{"formula": "cleavage of the Ti–N bond in TiF3-NHTi(OH)3 by HO2⁻ in aqueous solution, the O-O bond of the attacking HO2⁻ staying whole, TiF3-NHTi(OH)3 modelling oxidized Ti nitride surfaces", "case": "with 3 extra explicit water molecules and 1 M etchant, route where the new group first attaches to the metal", "xc": "ωB97M-V/SMD//B3LYP-D4", "remark": "this method missed its lab check; includes the metal's uptake of water; the metal may hold too few waters; forms with a further bridge, which can be much lower, were left out", "Gibbs energy change ΔG for forming the prereaction complex from the separated reactants at 25 °C [kJ/mol]": -139.8, "ΔG of TS1 for Ti-O bond formation at 25 °C with respect to the separate reactants [kJ/mol]": -106.0, "G(first intermediate) − G(separated reactants) at 25 °C (intermediate with the bond intact and a new non-water group on the metal) [kJ/mol]": -123.4, "Gibbs free energy of the second transition state (H transfer) relative to the separated reactants at 25 °C [kJ/mol]": -110.1, "G(INT2) − G(separated reactants) at 25 °C (bond intact, new non-aqua ligand on the metal) [kJ/mol]": -140.8, "G_rel of the 3rd TS (2 H transfers, T = 25 °C, separated reactants as reference) [kJ/mol]": -139.9}